Simulation summary

Si3N4(0001) (α-silicon nitride structure)–Ta(110) interface | r2SCAN+rVV10 (remark: this method failed its lab check) | work of separation: 3.29 J/m2 | min(W_sep, 2γ_metal): 3.29 J/m2 | wetting angle θ: 81 degrees
Nb3B4(001) [Immm]/Li2O(111) [Fm-3m] stack | r2SCAN+rVV10 (remark: this method failed a lab check: work of separation) | work of separation: 0.87 J/m2
FeB(001) [Pnma]/NaNO3(11-20) [R-3c] stack | r2SCAN+rVV10 | shortest nearest-neighbor distance across the interface: 1.84 angstrom | interfacial dipole shift: -0.48 eV
Ge/MgS interface, strained to GaAs (110) | HSE06 + spin-orbit coupling (remark: this method failed a lab check: barrier for electrons) | band offset CBM(MgS) − CBM(Ge): 0.505 eV